KFeAs [P4/nmm, no. 129], (100) facet, 9.6 Å film; SCAN+rVV10; net spin moment: 0.8 μB per atom
Fe2Nb2O7 [C2/m], (010) surface, 8.1 Å film; r²SCAN+rVV10; net spin moment: 0.7 μB per atom
YFeF6 [Fm-3m], (110) surface, 8.7 Å film; HSE; net spin moment: 0.6 μB per atom
CaFeNiSi2 [I-4m2, no. 119], (100) facet, 11.6 Å film; WC; net spin moment: 0.2 μB per atom
In2MnHf2S6 [C2/m, no. 12]; AM05; net spin moment: 0.5 μB per atom
LiTl2TiCl6, (10-10)-oriented film, about 12 Å thick (on the ordered crystal's own axes), with Br for the outermost Cl; GGA-PBEsol; net spin moment: 0.1 μB per atom
Co3Zn [R-3m, no. 166], (11-20) facet, 5.0 Å film; HISS (remark: doubtful: the run may have ended in a false, metastable or unconverged electronic or spin state); net spin moment: 1.5 μB per atom
FeTeO3F [P21/c], (001) surface, 6.2 Å film; r²SCAN+rVV10 (remark: not the ground state); net spin moment: 0.8 μB per atom